DFT results

Crystal  Space group  System  Method  Remark  Electron effective mass [electron masses]
Ruddlesden-Popper barium orthostannate  -  under 3 GPa  GGA-PBEsol  -  0.39
rhombohedral Mg2HfGeO6  R3, #146  -  HSE  -  0.47
tetragonal ordered MgSnS0.5Te1.5  P4mm, #99  -  r²SCAN  doubtful: the gap is so narrow that the bands may be inverted  0.18
TiGe2O6  P-31m  -  GGA-PBEsol  -  1.16
tetragonal magnesium tantalate (MgTa2O6)  P42/mnm, #136  -  HSE  -  1.48
CAuClSe  Cmcm  -1.5% biaxial strain in the (010) plane  HSE06+D3  -  0.81
rhombohedral CaTlInPbCl6  R3, #146  same cell size and shape as CaTlInPbBr6  GGA-PBEsol  -  0.95
half-Heusler TiPtGe  F-43m  +2.4% shear strain between [001] and [110]  LDA  doubtful  0.53
tetragonal PtZnC4N4  P42/mcm, #132  under 3 GPa  MS2  -  1.63
Na5H4F  R-3m  +1% biaxial strain in the (0001) plane  GGA-PBEsol  -  0.50
RaMgAsH  P3m1  -  r²SCAN  -  0.33
C6H11NO2  P-1  +1.5% uniaxial strain along [010]  HSE06+D3(BJ)  doubtful: a label or description may not fit the structure that was computed  2.06
triclinic C16H4Br4N4  P-1, #2  -  r²SCAN+D3(BJ)  doubtful  2.80
foordite tin niobate  -  -  GGA-PBEsol  doubtful  1.47
trigonal SrRuTeO6  P312, #149  -  HSE  doubtful  2.56
triclinic Pb4H6Cl10Si4  P-1, #2  -  LDA  -  1.11
rhombohedral YSc2Ga2N5  R3m, #160  -  GGA-PBEsol  -  0.28
monoclinic Mg6Te5Se  C2/m, #12  -2.4% uniaxial strain parallel to [010]  WC  doubtful  0.21
CsGeO6Cl  P312  -0.8% uniaxial strain along [11-20]  r²SCAN  -  0.76
orthorhombic GeSiCSn  I212121, #24  +2% uniaxial strain parallel to [010]  GGA-PBEsol  -  0.34
orthorhombic ordered Mg0.2Hg0.2Zn0.6S  Imm2, #44  same cell size and shape as MgHgZn3Se5  GGA-PBEsol  -  0.13
monoclinic C10H4Cl2N4Se4  P21/c, #14  same cell size and shape as C10H4Cl2N4S4  vdW-DF2  -  0.80
monoclinic ordered Mg0.25Zn0.75HfN2  C2, #5  -  r²SCAN  -  0.65
trigonal SnPt2S3Se3  P3m1, #156  biaxially strained by -1.6% in the (0001) plane  EV93  doubtful  0.51
monoclinic CdZrSi2O7  C2, #5  -  BEEF-vdW  -  0.59
trigonal KCdCrBr6  P312, #149  -  GGA-PBEsol  doubtful  4.65
SrAl2HfO6  R32  -  LDA  -  0.68
monoclinic C6H5AsO3  P21/m, #11  under 1 GPa  rVV10  doubtful: two programs disagree under rVV10  1.75
rhombohedral C6H12N3OP  R3m, #160  -  MS1  -  1.09
Ta2Se5  Pmmn  -  r²SCAN+D3(BJ)  -  0.64
monoclinic ordered GaP0.4As0.4Sb0.2  C2, #5  -  TASK  doubtful  0.18
tetragonal carbon dioxide (CO2)  P42/mnm, #136  -  LDA  -  1.06